{"formula": "amorphous SiO2 surface with OH at an areal density of 4.1 nm⁻²", "case": "C atom (in a molecule with no bond to the surface; bonded to 2 H and 2 C) of intact adsorbed (2,4-dimethylpentadienyl)(ethylcyclopentadienyl)ruthenium, at a coverage of 0.69/nm²", "xc": "PBEsol ΔSCF on r2SCAN+rVV10 geometries", "remark": "its lab check passed, but had no case like this; one small patch, and a learned potential made the glass; the surface is metastable, as it has a lower form", "binding energy E_b of the carbon 1s level with respect to the vacuum level of the surface without adsorbates (calibrated to one measured line) [eV]": 290.17}